First-principles data

AbA CaC AbA CaC AbA stacking polytype of 5-layer MoS₂, stacking listed bottom to top, anions in uppercase
functional: rev-vdW-DF2
remark: not checked against measurements
lattice constant set equal to that of the freestanding monolayer: 3.163 Å
interlayer binding energy per interface: 22.65 meV/Å^2
electrostatic potential jump from the vacuum below to the vacuum above: 0.0 mV
OOP 2D polarization (positive when pointing up): 0.000 pC/m

5-layer stack of BN in Ab Ca Ac Ca Ab stacking, stacking listed bottom to top, anions in uppercase
functional: r2SCAN+rVV10
lattice constant set equal to that of the freestanding monolayer: 2.498 Å

a 4-layer stack of InSe in AbbA CaaC AccA CaaC stacking, sites lettered from the bottom, anions in capitals
functional: rev-vdW-DF2
remark: not checked against measurements
lattice constant set equal to that of the freestanding monolayer: 4.035 Å
interlayer binding energy per interface: 15.62 meV/Å^2
electrostatic potential jump from the vacuum below to the vacuum above: 4.6 mV
OOP 2D polarization (positive when pointing up): 0.041 pC/m

a 4-layer stack of WS2 in AbA CaC AcA CbC stacking, sites lettered from the bottom, anions in capitals
functional: r2SCAN+rVV10
lattice constant set equal to that of the freestanding monolayer: 3.173 Å

3L WSe₂ (AbA/BcB/CbC), stacking listed bottom to top, anions in uppercase
functional: LDA
remark: not checked against measurements
lattice constant set equal to that of the freestanding monolayer: 3.252 Å
electrostatic potential jump from the vacuum below to the vacuum above: -65.9 mV
OOP 2D polarization (positive when pointing up): -0.583 pC/m

a bilayer of α-In2Se3 (fourfold side up) on α-In2Se3 (fourfold side down) sliding from AbBcA BaCcB to AbBcA CbAaC stacking, sites lettered from the bottom, anions in capitals
functional: rev-vdW-DF2
remark: not checked against measurements; a layer's own planes slip at some shifts, so it may keep its form only by symmetry
lattice constant set equal to that of the freestanding monolayer: 4.057 Å
electrostatic potential step change (top − bottom, in vacuum): -64.3 mV
switchable P_2D (half the absolute change in vertical dipole per area): 0.285 pC/m